First-principles data

PBEsol run on MgTi (Cmme) finished: modulus of rigidity (G) = 30 GPa, Young's modulus E = 78 GPa
r2SCAN+rVV10 run on Sr₃SbBO₃ (P6₃/mmc) finished: modulus of rigidity (G) = 40 GPa, Young's modulus E = 98 GPa
r2SCAN+rVV10 run on CsSbTe₂ (R3̄m) finished: modulus of rigidity (G) = 17 GPa, Young's modulus E = 42 GPa
r2SCAN+rVV10 run on MgBe₂Te₃ (Cc) finished: modulus of rigidity (G) = 27 GPa, Young's modulus E = 69 GPa
r2SCAN+rVV10 run on BaMo₆Te₃S₃ (P6̄) finished: modulus of rigidity (G) = 25 GPa, Young's modulus E = 64 GPa
r²SCAN run on stannite Ag₂ZnSiS₄ finished: modulus of rigidity (G) = 22 GPa, Young's modulus E = 59 GPa
r2SCAN+rVV10 run on Au7Hg (Fm-3m) finished: modulus of rigidity (G) = 15 GPa, Young's modulus E = 43 GPa
r2SCAN+U run on Li16Mn7ZrTe8O48 (R3) finished: modulus of rigidity (G) = 113 GPa, Young's modulus E = 272 GPa
r²SCAN run on Rb₂LiVO₄ (Cmc2₁) finished: modulus of rigidity (G) = 10 GPa, Young's modulus E = 26 GPa
r²SCAN run on ScMnAl4 (I4/mmm) finished: modulus of rigidity (G) = 82 GPa, Young's modulus E = 190 GPa
r²SCAN run on Ba₅Sn₃ (I4/mcm) finished: modulus of rigidity (G) = 15 GPa, Young's modulus E = 36 GPa
r²SCAN run on LuTa₃O₉ (P2₁/m) finished: modulus of rigidity (G) = 92 GPa, Young's modulus E = 231 GPa
r²SCAN run on Zr₁₀Ga₃Bi₃ (P6̄2m) finished: modulus of rigidity (G) = 54 GPa, Young's modulus E = 139 GPa
r²SCAN run on SmNbSi (P4/nmm) finished: modulus of rigidity (G) = 50 GPa, Young's modulus E = 128 GPa
r²SCAN run on Sc₂SnN (P6₃/mmc) finished: modulus of rigidity (G) = 81 GPa, Young's modulus E = 198 GPa
r²SCAN run on SrZr8Nb7C16 (P-1) finished: modulus of rigidity (G) = 180 GPa, Young's modulus E = 434 GPa
r²SCAN run on CuGa₂AsSe₂ (Cm) finished: modulus of rigidity (G) = 36 GPa, Young's modulus E = 91 GPa
r²SCAN run on Ga₇Al₂₄CrN₃₂ (Cm) finished: modulus of rigidity (G) = 120 GPa, Young's modulus E = 301 GPa
r²SCAN run on Cu₆TaNbTe₈ (P4̄m2) finished: modulus of rigidity (G) = 23 GPa, Young's modulus E = 57 GPa
r²SCAN run on Nb2Pd3Se8 (Pbam) finished: modulus of rigidity (G) = 17 GPa, Young's modulus E = 42 GPa
r²SCAN run on LiRhGe (P4/nmm) finished: modulus of rigidity (G) = 32 GPa, Young's modulus E = 81 GPa
r2SCAN+rVV10 run on TaFe2B2 (Cmmm) finished: modulus of rigidity (G) = 170 GPa, Young's modulus E = 410 GPa
r²SCAN run on La₃CoGe₃ (C2/m) finished: modulus of rigidity (G) = 37 GPa, Young's modulus E = 93 GPa
r²SCAN run on Hf₅N₄ (I4/m) finished: modulus of rigidity (G) = 129 GPa, Young's modulus E = 329 GPa